Calculated properties

DFT-PBEsol run on ordered K2Si0.5Ge0.5P2 (space group I222), uniaxial [001] strain of +2%, laterally clamped (remark: without LO-TO splitting) finished: highest zone-center phonon frequency = 442 cm-1
DFT-r2SCAN run on La2Ni3Ge (space group R-3m) (remark: without LO-TO splitting) finished: highest zone-center phonon frequency = 191 cm-1
WC run on Sr2PdCu (space group R3m) (remark: without LO-TO splitting) finished: highest zone-center phonon frequency = 217 cm-1
DFT-HSE06 run on barium gallium oxide BaGa2O4 (space group I41/a) (remark: without LO-TO splitting) finished: highest zone-center phonon frequency = 677 cm-1
DFT-HSE06 run on Ag-Cu compound AgCu (space group Pm-3m) (remark: without LO-TO splitting) finished: highest zone-center phonon frequency = 179 cm-1
DFT-r2SCAN run on rock-salt ScS, -1.5% [001] uniaxial strain (remark: without LO-TO splitting) finished: highest zone-center phonon frequency = 348 cm-1
DFT-r2SCAN run on SrIrO6I (space group P312) (remark: without LO-TO splitting) finished: highest zone-center phonon frequency = 674 cm-1
DFT-PBEsol run on Au3SeF2 (space group Immm) (remark: without LO-TO splitting) finished: highest zone-center phonon frequency = 277 cm-1